Mo4NiGaC2 (P-6m2)
functional: SevenNet-0 (machine-learned potential)
bulk modulus B: 215 GPa

hexagonal Sr4PdCuZn2 (P-6m2)
functional: r2SCAN+D3(BJ)
bulk modulus B: 25 GPa

BiSeO (I4/mmm)
functional: PBEsol
bulk modulus B: 78 GPa

cubic MgMnRhPt (F-43m)
functional: r2SCAN
bulk modulus B: 154 GPa

trigonal Mg2Ga2O2Se3 (P-3m1)
functional: rev-vdW-DF2
bulk modulus B: 41 GPa

orthorhombic SnGeSeTe (Pmmm)
functional: PET-MAD-S 1.6 (machine-learned potential)
bulk modulus B: 47 GPa

orthorhombic PtHg4Cu3 (Pmmm)
functional: PET-OMAD-S (machine-learned potential)
bulk modulus B: 125 GPa

trigonal Eu6Pt2Au (P-31m)
functional: PET-OMat-S (machine-learned potential)
bulk modulus B: 30 GPa

rhombohedral Nb2CuAl3 (R-3m)
functional: PBEsol
bulk modulus B: 161 GPa

Sc5IrGa2 (I4/mmm), on the lattice of Ti5IrGa2
functional: MACE-MPA-0 (machine-learned potential)
bulk modulus B: 181 GPa

trigonal Ba3P2O2S6 (P-3m1)
functional: MACE-MPA-0 (machine-learned potential)
bulk modulus B: 34 GPa

monoclinic Mg2LaNbO6 (C2/m)
functional: MACE-MPA-0 (machine-learned potential)
bulk modulus B: 119 GPa

rhombohedral CdSc2SnO6 (R3), on the lattice of MgSc2SnO6
functional: PBEsol
bulk modulus B: 220 GPa

orthorhombic BaAg2 (Cmmm)
functional: PBEsol
bulk modulus B: 39 GPa

rhombohedral KB2AsO6 (R-3), on the lattice of KB2SbO6
functional: PBEsol
bulk modulus B: 45 GPa

cubic La2Ni2O7 (Fd-3m)
functional: r2SCAN
bulk modulus B: 178 GPa

orthorhombic HgB4O7 (Cmcm)
functional: PBEsol
bulk modulus B: 211 GPa

Hf3Zr3RuSb2 (P-62m)
functional: PET-MAD-S 1.6 (machine-learned potential)
bulk modulus B: 112 GPa

tetragonal Co4ZnIn3 (P4/mmm)
functional: r2SCAN
bulk modulus B: 160 GPa

orthorhombic GaNbO4 (Cmmm)
functional: r2SCAN
bulk modulus B: 213 GPa

tetragonal W5Se2 (I4/mmm)
functional: rVV10
bulk modulus B: 105 GPa

NbRu5CuAl5 (I-4m2)
functional: r2SCAN
bulk modulus B: 211 GPa

HfZr4Hg (P4/mmm)
functional: PBEsol
bulk modulus B: 104 GPa

tetragonal MgLi2TiS4 (I-42m)
functional: MACE-MPA-0 (machine-learned potential)
bulk modulus B: 36 GPa

antiperovskite Sr3SnO (Pm-3m)
functional: PET-MAD-S 1.6 (machine-learned potential)
bulk modulus B: 50 GPa

Cd3Hg2Se2Te3 (Cm)
functional: Stillinger-Weber (force field)
bulk modulus B: 46 GPa

trigonal BaMgAg2V2O8 (P-3)
functional: PET-OMat-S (machine-learned potential)
bulk modulus B: 79 GPa

orthorhombic V4Cu (Fmmm), at 12 GPa
functional: PBEsol
bulk modulus B: 239 GPa

triclinic Pb4Cu4TeSSe4 (P-1)
functional: MACE-MPA-0 (machine-learned potential)
bulk modulus B: 38 GPa

tetragonal Ti2FeNi9 (P4/mmm)
functional: r2SCAN
bulk modulus B: 213 GPa

orthorhombic CdHg3STe3 (Pmm2)
functional: PBEsol
bulk modulus B: 45 GPa

In4Bi3Sb (I4mm)
functional: HISS
remark: doubtful: it relaxed to a cell whose proportions differ from the given one's by over 8%
bulk modulus B: 30 GPa